CrB-type NbB | LAK | longitudinal velocity of sound: 8.51 km s⁻¹ | shear sound velocity: 5.27 km s⁻¹ | Debye characteristic temperature: 761 K [measured: Debye temperature 566 K (0 K)]
cubic TaC | OFR2 | cell length a: 4.457 Å [measured: a = 4.454 Å (NaCl type, powder, 300 K, X-ray diffraction)]